At the rev-vdW-DF2 level, N2O* dissociation to N2* + O* on C6H6/Mo(110) with 1.7 C6H6 species/nm² (simulation cell of 1.75 nm² in the surface plane) shows a N-O distance in the transition state (breaking bond) of 1.68 Å, a magnitude of the transition state's imaginary frequency (rigid slab) of 345 cm-1, a net Bader charge on the adsorbate in the transition state of -1.76 e and a zero-point correction to the forward barrier of -0.03 eV.